Computed values

r²SCAN+rVV10 gives CaBi4O9 (P2/c) a volume of 14.4 Å³/atom.
r²SCAN gives Cd2Th3C (Cmmm, No. 65) a bulk modulus of 70 GPa.
r²SCANh predicts that Nb4Li2O11 (R-3c, No. 167) has a formation energy of -2.81 eV/atom.
r²SCAN+U predicts that FeCa2O4 (Cmce, No. 64) has a density of 3.98 g/cm³, an energy above competing phases of 1 meV/atom and a states at Fermi level of 0.09 per eV per atom.
HSE predicts that Ga4SbAs3 (P-43m, No. 215) has a calculated least direct gap of 0.83 eV. In the lab, GaAs0.75Sb0.25 (alloy, F-43m) shows a band gap of 1.08 eV (film, 300 K, photoemission).
r²SCAN+rVV10 predicts that Zr3TiO8 (Fmm2) has a formation energy of -3.68 eV/atom.
r²SCAN gives Be4NiLi (F-43m, No. 216) a shear modulus of 86 GPa and a Young's modulus of 207 GPa.
r²SCAN+rVV10 predicts that AlKSb4 (Pnma, No. 62) has a shear modulus of 18 GPa and a Young's modulus of 44 GPa.
r²SCAN predicts that the (001) surface of CaV4O6 (Cmcm) has a surface energy of 1.62 J/m2.
r²SCAN predicts that TaHfN2 (Pbcm, No. 57) has a formation energy of -1.54 eV/atom.
HSE gives Zr4SrO9 (P4/n, No. 85) a formation energy of -3.44 eV/atom.
r²SCAN+U with the gap of HSE06, with independent particles predicts that Fe4MnZnO8 (F-43m, No. 216) has a film's extinction coefficient k at 248 nm of 0.82 and a film's refractive index n at 248 nm of 2.13.
r²SCAN gives AlPd2Ca2 (C2/c, No. 15) a phonon-limited resistivity at 300 K along the best direction in r2SCAN, with any correction for spin-orbit coupling of 10.67 μΩ cm.
r²SCAN+rVV10 predicts that Ca5In2As6 (Pbam) has a bulk modulus of 53 GPa.
r²SCAN gives the (10-11) surface of NbGe2 (P6222) a surface energy of 1.47 J/m2.
r²SCAN+U gives Ni9MgO10 (P-1, No. 2) a density of 6.46 g/cm³ and an energy above competing phases of 2 meV/atom.
r²SCAN predicts that Zn3Ag2Ba (Cmcm, No. 63) has a shear modulus of 16 GPa and a Young's modulus of 44 GPa.
r²SCAN gives CsCl-type RhMg a density of 7.16 g/cm³, an energy above competing phases of -59 meV/atom, a cohesive energy of 4.04 eV/atom and a states at Fermi level of 0.45 per eV per atom.
r²SCAN gives RhBO3 (R-3c, No. 167) a lattice thermal conductivity along a at 300 K by the Boltzmann equation in r2SCAN of 65.61 W/(m K), a lattice thermal conductivity along b at 300 K by the Boltzmann equation in r2SCAN of 65.61 W/(m K), a lattice thermal conductivity along c at 300 K by the Boltzmann equation in r2SCAN of 58.21 W/(m K), a free path beyond which half of the heat is carried at 300 K by the Boltzmann equation in r2SCAN of 153.6 nm, a mean lattice thermal conductivity with one isotope of each element at 300 K by the Boltzmann equation in r2SCAN of 63.46 W/(m K) and a share of the heat-carrying phonons' scattering that is by four-phonon collisions at 300 K by the Boltzmann equation in r2SCAN of 3.0 %.
r²SCAN gives the (001) surface of Ta2Mo2C3 (C2/m) a work function of 3.88 eV.
r²SCAN predicts that CoFeAs (P-62m, No. 189) has a volume of 12.4 Å³/atom.
r²SCAN predicts that AlCo4Mn3 (I4/mmm, No. 139) has a calculated band gap of 0.00 eV.
r²SCAN+rVV10, from the optical spectrum gives In4NiCa (Cmcm, No. 63) a plasma energy of the free electrons of 5.16 eV.
Meep, on r²SCAN+rVV10 with the gap of G0W0@r²SCAN predicts that spinel Sn3N4 (Fd-3m, No. 227) (gap: G0W0, wavelength: 193, period: 100, width: 30, height: 150) has a wire-grid extinction ratio at 193 nm of 48.5 dB and a wire-grid transmittance at 193 nm of 16 %.